Calculated properties

* PbSn3O4, freestanding sheet: HSE06 (remark: doubtful) ionization energy 5.3 eV
* VOCl, freestanding sheet: PBE lattice constant a 3.346 Å, b-axis length 3.779 Å, mean nearest-neighbor separation 2.095 Å, out-of-plane distance between the outermost atoms 5.160 Å, average nearest-neighbor distance around V (CN = 4) 2.036 Å
* Ge2Si3C3Sn2 (Cm), neutral missing Si atom (site 3 of 3), periodic cell with 30 atoms: PBEsol average DOS within approximately ±0.4 eV of the Fermi level 0.151 states/eV per atom
* B31 NiSi, (100) surface plane, 5.1-Å-thick slab: r2SCAN+rVV10 E_vac − E_F 5.0 eV [expt.: NiSi (Pnma): work function 4.84 eV (approximate value)]
* ordered SnS1.5Se0.5 (Imm2), S-site P (site 3 of 3), 1 out of 12: MACE-MPA-0 (machine-learned potential) substitution energy 1.7 eV
* NaNCO (R3m), Mg substituting for Na, 12.5% Mg: r²SCAN lattice constant a 3.607 Å, lattice parameter c 14.66 Å, ⟨d_NN⟩ (dopant site, 6-fold coordination) 2.152 Å, change in cell volume per atom -0.198 %
* ordered In0.5Al0.375Ga0.125P0.5As0.5 (P1): PET-OMat-S (machine-learned potential) longitudinal sound speed in the polycrystalline material 5.012 km/s, isotropic aggregate V_S 2.831 km/s, elastic-constant Debye temperature T_D 321.2 K
* AgAl (R-3m), (11-20) surface plane, 13.3-Å-thick slab: PBE surface formation energy 0.8 J/m²